orthorhombic Cs<sub>3</sub>SrPtBi (Pmn2<sub>1</sub>, orthorhombic), (010) surface | DFT (r2SCAN) | ionization potential: 2.3 eV
trigonal KNaTi<sub>2</sub>Te<sub>4</sub> (P-3m1, trigonal), (01-12) surface | DFT (r2SCAN) | ionization potential: 3.9 eV
tetragonal KMgSb (P4/nmm, tetragonal), (001) surface | r2SCAN+rVV10 | ionization potential: 2.4 eV
monoclinic NaBaCr<sub>2</sub>F<sub>9</sub> (P2<sub>1</sub>/c, monoclinic), (011) surface | r2SCAN+U | ionization potential: 5.8 eV
monoclinic LiGaI<sub>4</sub> (P2<sub>1</sub>/c, monoclinic), (011) surface | r2SCAN+rVV10 | ionization potential: 6.6 eV
orthorhombic Fr<sub>3</sub>KPt<sub>2</sub>BiSb<sub>3</sub> (Pmn2<sub>1</sub>, orthorhombic), (010) surface | r2SCAN+rVV10 | ionization potential: 2.4 eV
orthorhombic CsTaSeS<sub>2</sub> (Cmc2<sub>1</sub>, orthorhombic), (010) surface | r2SCAN+rVV10 | ionization potential: 4.6 eV
monoclinic Mg<sub>3</sub>MoN<sub>4</sub> (C2, monoclinic), (100) surface | DFT (r2SCAN) | ionization potential: 4.8 eV
Ag2S (Cmcm), (010) surface | DFT (r2SCAN) | ionization potential: 6.2 eV
cubic CsAg (Pm-3m, cubic), (321) surface | DFT (r2SCAN) | ionization potential: 2.0 eV
monoclinic SnPO<sub>3</sub>Cl<sub>3</sub> (C2/m, monoclinic), (001) surface | DFT (r2SCAN) | ionization potential: 8.2 eV
triclinic EuYBiAuO<sub>6</sub> (P-1, triclinic), (110) surface | DFT (r2SCAN) | ionization potential: 5.4 eV
triclinic Er<sub>6</sub>CoBr<sub>10</sub> (P-1, triclinic), (010) surface | r2SCAN+rVV10 (remark: 4f levels left out) | ionization potential: 4.1 eV
monoclinic Ga<sub>3</sub>VO<sub>7</sub> (C2, monoclinic), (10-1) surface | DFT (r2SCAN) | ionization potential: 8.2 eV
orthorhombic YCuO<sub>3</sub> (Pnma, orthorhombic), (100) surface | r2SCAN+U | ionization potential: 6.2 eV
BeAl2SiN4 (Pmn21), (110) surface | DFT (r2SCAN) | ionization potential: 6.1 eV
monoclinic Sr<sub>2</sub>HfS<sub>4</sub> (P2<sub>1</sub>/c, monoclinic), (100) surface | r2SCAN+rVV10 | ionization potential: 4.9 eV
orthorhombic Ca<sub>2</sub>BiO<sub>4</sub> (Pbam, orthorhombic), (130) surface | DFT (r2SCAN) | ionization potential: 4.7 eV
SrCdI4 (Cmcm), (110) surface | r2SCAN+rVV10 | ionization potential: 6.8 eV
hexagonal Sc<sub>2</sub>Be<sub>3</sub>C<sub>3</sub> (P6<sub>3</sub>/mmc, hexagonal), (0001) surface | DFT (r2SCAN) | ionization potential: 3.4 eV
beta-TeO<sub>2</sub> (Pbca, orthorhombic), (001) surface | r2SCAN+rVV10 | ionization potential: 6.1 eV
PbO2 (P-3m1), (0001) surface | r2SCAN+rVV10 | ionization potential: 8.2 eV
rhombohedral BaCa<sub>2</sub>MnPHF<sub>4</sub> (R3m, rhombohedral), (11-20) surface | DFT (r2SCAN) | ionization potential: 3.2 eV
magnesite (MgCO<sub>3</sub>), (10-14) surface | r2SCAN+rVV10 | ionization potential: 7.1 eV
rhombohedral NaBi<sub>2</sub>InSe<sub>4</sub> (R-3m, rhombohedral), (0001) surface | r2SCAN+rVV10 | ionization potential: 5.2 eV
monoclinic Sr<sub>4</sub>Ru<sub>2</sub>TeO<sub>12</sub> (C2/m, monoclinic), (001) surface | DFT (r2SCAN) | ionization potential: 4.0 eV
orthorhombic BiGaO<sub>3</sub> (Pnma, orthorhombic), (120) surface | DFT (r2SCAN) | ionization potential: 5.9 eV
trigonal Fe<sub>4</sub>In<sub>2</sub>O<sub>9</sub> (P-3c1, trigonal), (0001) surface | DFT (r2SCAN) | ionization potential: 4.8 eV
blue vitriol (CuSO<sub>4</sub>·5H<sub>2</sub>O), (01-1) surface | r2SCAN+rVV10 | ionization potential: 5.8 eV
orthorhombic NaCrP<sub>2</sub>S<sub>6</sub> (Fdd2, orthorhombic), (100) surface | DFT (r2SCAN) | ionization potential: 6.4 eV
orthorhombic AgAsS (Pnma, orthorhombic), (100) surface | r2SCAN+rVV10 | ionization potential: 4.7 eV
rhombohedral NaMnP (R-3m, rhombohedral), (0001) surface | DFT (r2SCAN) | ionization potential: 1.3 eV